[DFT (r2SCAN)] B2 Eu1 F10 H1 in #11: absolute difference between majority- and minority-spin VBM energies = 0.78 eV, spin splitting between the conduction band edges = 3.77 eV
[DFT (r2SCAN)] Nb1 Sb2 Si2 Ta1 in #99: bulk modulus = 145 GPa
[DFT (r2SCAN)] Cr3 Mn4 V1 in #47: d_NN(V–Mn) = 2.60 Å, d_NN(Cr–Mn) = 2.61 Å
[r2SCAN+rVV10] Bi1 Sc1 Te1 Y1 in #160: J_s = 0.073 T, spin polarization ratio at the Fermi level = 7 %